Relaxed structures from a DFT study of the reaction Si-H + CH3OH → Si-OCH3 + H2 of one molecule with one Si-H bond in hydrogenated amorphous silicon carbide (SiC:H) with 42% H (modelled as Si40C44H60)

They can include metastable forms, forms that only their symmetry keeps from distorting, and reference structures, such as a clean host or a free molecule. Many lattices were held, and may come from another functional. Learned potentials proposed many of the starting structures, and made any amorphous part.

A cell of the film with the gas or its products, at a minimum along the reaction's path (45 C, 64 H, 1 O and 40 Si atoms), relaxed in r2SCAN+rVV10:
150
Lattice="11.4474 0.0899 0.2457 0.0923 10.924 -0.1013 0.2457 -0.1011 11.2469" pbc="T T T"
C 1.945 2.461 0.021
Si 3.074 0.943 0.212
H 6.329 9.289 0.3
C 3.436 5.325 0.391
C 2.151 10.364 0.479
H 2.808 9.483 0.554
H 5.407 0.545 0.875
C 10.597 1.993 0.929
C 9.515 4.945 0.898
Si 5.22 5.762 0.863
C 8.705 7.993 0.896
Si 10.566 8.611 0.949
H 7.39 2.652 0.96
H 10.525 5.334 1.085
H 4.999 7.203 1.069
C 4.529 0.932 1.409
H 2.946 5.247 1.375
H 11.397 7.452 1.383
Si 9.574 0.485 1.467
Si 0.717 2.641 1.483
H 5.435 3.555 1.62
H 4.795 1.894 1.844
H 0.6 4.061 1.909
H 9.076 4.741 1.888
H 7.119 9.859 2.091
C 10.85 10.086 2.138
Si 1.207 10.587 2.069
H 4.34 0.241 2.236
C 5.633 4.465 2.205
H 7.265 0.962 2.317
H 6.719 4.459 2.372
H 5.625 7.897 2.458
H 3.505 7.938 2.573
Si 7.799 8.637 2.564
H 6.673 6.526 2.667
C 8.266 1.039 2.755
C 1.257 1.454 2.755
H 8.476 2.108 2.872
H 2.321 1.605 2.987
H 4.022 6.326 2.974
H 3.294 9.781 3.006
C 6.427 7.505 3.083
C 3.469 7.179 3.357
H 10.773 7.832 3.428
C 2.279 9.837 3.406
H 8.659 6.061 3.541
H 2.443 6.851 3.511
H 3.335 4.607 3.599
H 0.74 1.571 3.711
H 2.033 8.864 3.813
Si 10.488 9.235 3.797
H 4.527 1.744 3.92
Si 4.758 4.266 3.862
H 7.909 3.402 3.968
H 10.645 4.261 4.047
H 0.686 6.809 3.987
C 8.686 9.277 4.122
H 2.329 10.546 4.235
Si 8.298 0.299 4.504
H 10.593 1.323 4.528
H 5.078 9.839 4.544
C 4.651 2.552 4.647
C 8.764 6.142 4.631
O 4.016 7.648 4.587
Si 5.617 7.189 4.746
C 7.742 3.375 5.05
C 0.404 6.428 4.966
Si 10.457 5.319 5.096
C 5.595 5.389 5.133
H 0.893 9.794 5.127
C 9.854 1.228 5.327
H 2.063 1.911 5.365
H 1.251 5.892 5.398
Si 8.428 7.843 5.383
Si 7.426 5.136 5.493
C 11.32 9.537 5.482
Si 6.221 2.363 5.598
H 2.713 4.952 5.578
C 6.789 0.583 5.714
Si 5.871 9.877 5.801
Si 3.263 2.536 5.98
Si 9.242 2.881 6.045
C 6.636 8.076 6.03
H 8.205 9.817 6.243
H 2.61 10.036 6.272
C 3.088 4.341 6.401
Si 11.337 7.893 6.396
Si 10.4 10.817 6.477
H 2.044 10.406 6.578
C 10.277 4.435 6.74
Si 4.832 4.847 6.789
C 9.564 7.612 6.907
C 8.752 10.261 7.062
H 0.879 2.64 7.207
C 5.787 3.244 7.252
H 2.456 4.497 7.274
H 4.293 8.831 7.284
Si 7.568 0.78 7.422
C 7.631 5.543 7.372
H 1.666 6.78 7.447
C 4.873 9.757 7.359
H 4.169 10.565 7.51
C 8.501 2.393 7.607
C 3.459 1.763 7.732
Si 9.381 5.921 7.712
C 0.959 7.587 7.676
Si 6.583 7.13 7.75
H 2.922 0.826 7.874
H 4.025 6.911 7.886
H 1.576 8.476 7.858
Si 11.488 3.803 8.038
C 4.916 6.285 8.027
Si 7.335 3.821 8.062
H 0.43 0.504 8.186
H 0.887 4.846 8.219
Si 8.907 8.836 8.162
C 10.838 0.275 8.328
H 2.835 2.491 8.28
Si 5.138 2.073 8.574
Si 9.715 1.725 8.819
Si 5.931 9.825 8.902
C 6.488 0.679 8.961
H 4.846 5.886 9.049
H 2.207 9.979 9.009
C 7.293 8.465 9.051
H 2.782 4.238 9.322
C 10.866 2.943 9.646
C 9.947 6.225 9.559
Si 11.601 7.3 9.584
Si 10.237 9.967 9.595
H 10.446 5.272 9.804
H 5.019 9.557 10.045
H 3.871 0.614 10.103
H 1.106 6.35 10.105
H 6.652 6.273 10.128
Si 7.994 1.056 10.188
C 5.075 3.021 10.205
Si 1.356 10.173 10.214
Si 6.827 3.849 10.28
Si 0.585 1.644 10.41
C 11.476 8.943 10.502
Si 3.358 3.722 10.59
C 6.968 5.606 10.944
Si 7.911 8.971 10.94
H 5.245 2.239 10.955
C 8.979 10.574 10.963
C 7.979 2.662 11.168
H 3.221 6.097 11.156
Si 8.817 6.185 11.239
Si 9.819 3.188 11.277

A cell of the film after the reaction, with the volatile product taken out (45 C, 62 H, 1 O and 40 Si atoms), relaxed in r2SCAN+rVV10:
148
Lattice="11.4474 0.0899 0.2457 0.0923 10.924 -0.1013 0.2457 -0.1011 11.2469" pbc="T T T"
C 1.941 2.463 0.02
Si 3.072 0.947 0.212
H 6.32 9.292 0.307
C 3.436 5.328 0.379
C 2.156 10.366 0.487
H 2.816 9.488 0.559
H 5.408 0.547 0.865
C 10.592 1.995 0.932
C 9.505 4.943 0.901
Si 5.219 5.764 0.857
C 8.704 7.995 0.895
H 7.377 2.651 0.958
Si 10.565 8.615 0.956
H 10.516 5.328 1.091
H 4.999 7.204 1.069
C 4.532 0.936 1.402
H 2.942 5.255 1.361
H 11.389 7.451 1.393
Si 9.575 0.486 1.474
Si 0.713 2.647 1.481
H 5.433 3.557 1.613
H 4.802 1.897 1.837
H 0.596 4.068 1.905
H 9.063 4.74 1.889
H 7.134 9.861 2.104
C 10.858 10.091 2.147
Si 1.215 10.595 2.08
H 4.345 0.244 2.229
C 5.632 4.467 2.198
H 7.268 0.963 2.327
H 6.718 4.46 2.362
H 5.643 7.897 2.453
H 3.513 7.957 2.572
Si 7.814 8.636 2.57
H 6.689 6.525 2.663
C 8.27 1.038 2.763
C 1.258 1.464 2.756
H 8.483 2.107 2.881
H 2.321 1.621 2.989
H 4.026 6.338 2.961
H 3.304 9.801 3.038
C 6.441 7.502 3.082
C 3.476 7.191 3.35
C 2.286 9.854 3.431
H 8.67 6.061 3.544
H 2.448 6.866 3.502
H 10.82 7.847 3.451
H 3.338 4.615 3.596
H 0.738 1.583 3.709
H 2.041 8.877 3.83
Si 10.52 9.246 3.816
H 4.528 1.746 3.908
Si 4.76 4.269 3.855
H 7.913 3.401 3.967
H 0.709 6.805 4.011
H 10.658 4.264 4.052
C 8.711 9.274 4.131
H 2.328 10.56 4.266
Si 8.306 0.296 4.51
H 10.6 1.321 4.54
H 5.115 9.827 4.505
C 4.652 2.552 4.637
C 8.772 6.14 4.634
O 4.026 7.65 4.583
Si 5.625 7.188 4.741
C 7.745 3.373 5.048
C 0.411 6.427 4.986
Si 10.463 5.319 5.104
C 5.6 5.388 5.128
H 0.932 9.81 5.216
C 9.858 1.226 5.336
H 2.058 1.919 5.346
H 1.25 5.887 5.43
Si 8.437 7.84 5.386
Si 7.431 5.133 5.492
C 11.35 9.549 5.516
Si 6.221 2.359 5.591
H 2.712 4.953 5.573
C 6.79 0.578 5.712
Si 5.869 9.872 5.784
Si 3.26 2.538 5.963
Si 9.242 2.878 6.049
C 6.643 8.074 6.026
H 8.205 9.814 6.249
C 3.087 4.34 6.394
Si 11.342 7.894 6.413
Si 10.401 10.819 6.493
C 10.275 4.432 6.745
Si 4.831 4.844 6.781
C 9.567 7.611 6.914
C 8.751 10.26 7.067
H 0.874 2.637 7.211
C 5.781 3.239 7.245
H 4.299 8.791 7.237
H 2.454 4.494 7.267
C 4.841 9.738 7.324
Si 7.563 0.776 7.421
C 7.63 5.54 7.372
H 1.682 6.797 7.463
H 4.096 10.514 7.454
C 8.495 2.39 7.608
C 3.447 1.743 7.705
Si 9.38 5.919 7.716
Si 6.581 7.127 7.745
C 0.965 7.596 7.689
H 2.916 0.797 7.821
H 4.022 6.905 7.882
H 1.568 8.498 7.863
Si 11.484 3.8 8.043
C 4.914 6.28 8.021
Si 7.328 3.817 8.058
H 0.426 0.497 8.193
H 0.886 4.843 8.222
Si 8.9 8.835 8.167
C 10.831 0.276 8.343
H 2.806 2.452 8.259
Si 5.124 2.064 8.561
Si 9.707 1.723 8.824
Si 5.902 9.821 8.88
C 6.473 0.671 8.952
H 4.846 5.88 9.042
C 7.277 8.468 9.045
H 2.204 9.989 9.014
H 2.774 4.232 9.313
C 9.948 6.226 9.562
Si 11.602 7.303 9.594
Si 10.231 9.966 9.604
C 10.857 2.942 9.65
H 10.447 5.272 9.809
H 4.994 9.551 10.026
H 3.861 0.616 10.099
H 6.651 6.273 10.121
H 1.103 6.351 10.117
Si 7.982 1.051 10.188
C 5.065 3.016 10.192
Si 1.354 10.176 10.223
Si 6.818 3.847 10.275
Si 0.579 1.644 10.414
C 11.474 8.947 10.51
Si 3.352 3.722 10.582
H 5.236 2.235 10.942
C 6.965 5.606 10.937
Si 7.901 8.975 10.942
C 8.973 10.575 10.968
H 3.224 6.099 11.14
C 7.968 2.659 11.166
Si 8.814 6.186 11.239
Si 9.81 3.186 11.28

A cell of the film after the reaction, with the volatile product taken out (45 C, 62 H, 1 O and 40 Si atoms), relaxed in r2SCAN+rVV10:
148
Lattice="11.4474 0.0899 0.2457 0.0923 10.924 -0.1013 0.2457 -0.1011 11.2469" pbc="T T T"
C 1.963 2.384 0.083
Si 3.104 0.871 0.152
H 6.33 9.271 0.28
H 2.851 9.388 0.272
C 2.197 10.271 0.288
C 3.405 5.32 0.374
H 5.426 0.439 0.86
C 9.53 4.945 0.919
Si 5.168 5.773 0.894
C 8.689 7.984 0.856
Si 10.529 8.572 0.875
C 10.627 1.952 0.961
H 7.386 2.649 0.965
H 10.536 5.341 1.116
H 4.869 7.189 1.174
H 11.349 7.404 1.298
Si 9.572 0.45 1.434
C 4.534 0.817 1.377
H 2.896 5.328 1.351
Si 0.788 2.392 1.604
H 5.303 3.56 1.692
H 4.793 1.769 1.843
H 9.076 4.75 1.904
Si 1.24 10.274 1.883
H 2.092 8 2.043
C 10.827 10.023 2.045
H 7.131 9.864 2.064
H 4.316 0.103 2.181
C 5.571 4.485 2.226
H 7.273 0.956 2.292
H 0.732 3.73 2.255
H 6.659 4.424 2.368
H 5.624 7.871 2.468
Si 7.815 8.644 2.533
H 6.713 6.519 2.644
C 8.275 1.034 2.727
C 2.097 8.86 2.726
C 1.36 1.042 2.771
H 8.492 2.104 2.831
H 3.148 9.123 2.888
H 2.418 1.224 3.005
C 6.463 7.497 3.056
H 10.78 7.812 3.423
H 8.625 6.064 3.538
H 0.834 1.096 3.728
H 3.342 4.95 3.654
H 1.702 8.527 3.677
Si 10.514 9.23 3.747
H 4.457 1.887 3.88
Si 4.714 4.41 3.888
H 0.752 6.693 3.947
H 7.899 3.43 3.961
H 10.561 4.243 4.034
C 8.71 9.294 4.096
O 4.148 7.761 4.434
Si 8.302 0.319 4.481
H 10.583 1.403 4.492
C 4.599 2.667 4.634
C 8.738 6.159 4.625
H 5.027 9.906 4.582
Si 5.674 7.225 4.717
C 0.375 6.386 4.923
C 7.725 3.404 5.043
Si 10.409 5.313 5.074
H 2.275 7.401 5.123
H 0.968 9.838 5.076
C 5.594 5.452 5.177
C 9.855 1.262 5.297
H 2.014 2.038 5.34
H 1.146 5.788 5.416
Si 8.44 7.869 5.365
C 11.385 9.565 5.437
Si 7.416 5.16 5.505
C 3.189 7.877 5.454
Si 6.188 2.411 5.575
C 6.774 0.626 5.693
H 2.685 5.03 5.666
H 2.991 8.935 5.674
Si 5.864 9.915 5.81
Si 3.23 2.613 5.976
Si 9.228 2.902 6.038
C 6.661 8.12 6.023
H 8.208 9.857 6.192
Si 11.348 7.892 6.345
H 3.502 7.382 6.377
Si 10.424 10.844 6.435
C 3.082 4.403 6.464
C 10.268 4.449 6.737
Si 4.838 4.885 6.825
C 9.582 7.633 6.88
C 8.764 10.293 7.008
H 0.87 2.655 7.212
C 5.781 3.271 7.253
Si 7.573 0.812 7.398
H 2.474 4.535 7.358
C 7.633 5.568 7.374
H 1.629 6.714 7.419
H 4.402 8.792 7.357
C 4.889 9.765 7.385
H 4.106 10.499 7.535
C 8.501 2.421 7.607
C 0.952 7.55 7.632
C 3.449 1.76 7.685
Si 9.384 5.938 7.699
Si 6.599 7.163 7.748
H 2.945 0.796 7.755
H 1.597 8.42 7.821
Si 11.476 3.813 8.045
Si 7.332 3.845 8.071
C 4.967 6.276 8.114
Si 8.911 8.872 8.115
H 0.427 0.539 8.152
H 0.868 4.858 8.23
H 4.043 6.865 8.167
C 10.839 0.304 8.293
H 2.788 2.422 8.272
Si 5.128 2.084 8.559
Si 9.72 1.743 8.813
H 2.1 10.02 8.824
C 6.504 0.709 8.946
Si 5.954 9.865 8.907
C 7.31 8.493 9.029
H 5.057 5.8 9.1
H 2.727 4.133 9.367
C 9.935 6.218 9.548
Si 11.588 7.29 9.544
Si 10.227 9.986 9.555
C 10.875 2.942 9.67
H 10.432 5.261 9.787
H 3.908 0.637 10.032
H 1.106 6.355 10.066
H 5.06 9.588 10.059
Si 1.332 10.172 10.091
Si 7.998 1.074 10.178
C 5.072 3.006 10.215
H 6.653 6.291 10.159
Si 6.82 3.859 10.3
Si 0.593 1.637 10.429
C 11.457 8.935 10.437
Si 3.345 3.673 10.638
H 5.265 2.207 10.942
Si 7.908 8.969 10.909
C 8.972 10.575 10.935
C 6.943 5.621 10.981
H 3.219 6.064 11.069
C 7.994 2.671 11.18
Si 8.809 6.173 11.242
Si 9.849 3.18 11.317
